* I4/mmm In(110) on P42/ncm AuI(001): r2SCAN+rVV10 with HSE06 band edges (remark: this method failed a lab check: a barrier's change between two metals on one substrate) electron barrier 1.02 eV, hole barrier 1.08 eV
* cubic AuZn(100) on an orthorhombic GeAsSe(001) substrate: r2SCAN+rVV10 (remark: this method failed a lab check: work of separation) work of separation 0.75 J/m²
* Sc₀.₇Ca₀.₃O₁.₃₅/4H-SiC interface: r2SCAN with hybrid band edges (remark: a learned potential made the glass; this method failed a lab check: barrier for electrons) electron barrier -0.107 eV
* Cr on GaSb(100): r2SCAN with HSE06 band edges (remark: this method failed a lab check: a barrier's change between two contacts on one III–V crystal; this method failed a lab check: a barrier's change between two nitrides or other such compounds on Si or Ge) electron barrier 0.50 eV, hole barrier 0.04 eV